DFT results

r2SCAN gives CaPd2Zn2 (Fmmm) a calculated band gap of 0.0 eV.

N12 predicts that ordered HfGeSe0.5S0.5 (P4mm) has a Hill shear modulus of 85.12 GPa, an E_Hill of 210.2 GPa, an elastic stiffness constant C11 of 229.4 GPa, an elastic stiffness constant C12 of 91.67 GPa, an elastic stiffness constant C13 of 83.07 GPa and an elastic stiffness constant C33 of 215.5 GPa.

r2SCAN predicts that orthorhombic potassium niobate (ε_biax = +0.8% in the (010) plane) has a lowest q = 0 optical phonon frequency ν_opt (minus sign if imaginary) of -129.5 cm^-1, a ⟨ε∞⟩ of 4.873 and a direction-averaged n(0) of 2.208. Experiment gives unstrained KNbO3 (Amm2) an electronic permittivity of 4.69 and a refractive index of 2.23.

LDA predicts that InSnGaF6 (P3) has a volume of 14 A^3/atom.

MACE-MPA-0 (machine-learned potential) gives Sc3RhNi2 (P4/mmm) a lowest q = 0 optical phonon frequency ν_opt (minus sign if imaginary) of 83.17 cm^-1.

r2SCAN predicts that MgCd3Zn2Se6 (P1) has an enthalpy of formation of -0.9 eV atom⁻¹.

CAM-B3LYP gives AlBAs2 (R3m) (-3% strain along [1-100], no Poisson relaxation) a calculated minimum vertical band gap of 4.521 eV, a strain-induced change in total energy of 12.25 meV/atom and an axial stress under uniaxial loading (tensile positive) of -6.115 GPa.

DD-r2SCANH gives Cs6H4IBr (C2/m) a calculated band gap of 5.3 eV.

PET-OMat-S (machine-learned potential) predicts that Ta3Mo3Sb2 (R32) has a lowest q = 0 optical phonon frequency ν_opt (minus sign if imaginary) of 97.96 cm^-1.

LDA gives Fe3GaAl2 (P4/mmm) a net magnetization of 0.4 μB/atom.

r2SCAN gives CdPbO3 (R-3) a D_calc of 8.720 g/cm³, an average distance from each atom to its closest neighbor of 2.167 Å, a length of lattice vector a of 5.679 Å, a lattice constant c of 15.04 Å and a mean Pb-site bond distance (CN = 6) of 2.199 Å.

MN15-L gives BaMg2Ag2 (I4/mmm) an electronic DOS in a window of about ±0.2 eV centered on the Fermi energy of 0.584 states/eV per atom.

PBEsol+DMFT predicts that antiperovskite Ti3InC has a maximum dynamically screened moment of a d shell in the paramagnetic state of 0.168 Bohr magnetons, a largest instantaneous d-shell magnetic moment of 1.617 Bohr magnetons and a quasi-particle mass in units of the bare band mass of 1.274.

r2SCAN gives Al4N2PAs (Pmm2) an electronic DOS in a window of about ±0.4 eV centered on the Fermi energy of 0.095 states/eV per atom and a highest Γ-point phonon frequency of the simulation cell of 596.0 cm^-1.

SevenNet-l3i5 (machine-learned potential) gives Ni3AuSn2 (P6/mmm) an elastic stiffness constant C44 of 32.53 GPa, a Poisson's ratio (Hill) of 0.361, a longitudinal acoustic velocity (polycrystalline average) of 4.146 km/s, a speed of sound (shear waves, polycrystal) of 1.932 km/s and a ΘD (elastic) of 250.7 K.

TPSS gives K2NbRuO6 (Fm-3m) (remark: doubtful: a missing or small moment may come from starting with too little spin, or none) an enthalpy of formation of -1.9 eV atom⁻¹.

CAM-B3LYP predicts that 3C-silicon carbide (F-43m) ((111) in-plane biaxial strain of +1%, no out-of-plane cell relaxation) has a calculated minimum vertical band gap of 9.048 eV, a strain-induced change in total energy of 3.865 meV/atom and a mean biaxial stress (tension positive) of 6.200 GPa. In experiments on unstrained SiC (3C, F-43m), the smallest direct gap is 6.0 eV (298 K).

LDA gives Ba2RuGaO6 (Fm-3m) (remark: not the ground state; doubtful: it includes the strain energy of another functional's geometry) an enthalpy of formation of -2.3 eV atom⁻¹.

r2SCAN predicts that ScNi4Al (Cmmm) has an electronic DOS in a window of about ±0.4 eV centered on the Fermi energy of 0.637 states/eV per atom.

HSE06 predicts that B1 tantalum carbide has an electronic DOS in a window of about ±0.2 eV centered on the Fermi energy of 0.257 states/eV per atom and an average Fermi velocity of 11.69 10⁵ m/s.

HSE12 predicts that Mg2ZnS2Se (Cmc21) has a volume of 23 A^3/atom.

PBEsol predicts that LaScPt2Zn (I-4m2) has a bulk modulus K of 112 GPa.

GW (G0W0@r2SCAN) predicts that GeBiTe2Se (C2) has a calculated band gap of 0.9 eV.

r2SCAN predicts that RbAuSeSO8 (P1) (remark: doubtful: two programs disagree under PBEsol) has a lattice parameter b of 5.149 Å.